KScSi2O6 in C2/c
functional: GW (G0W0 from r2SCAN)
calculated electronic band gap: 8.51 eV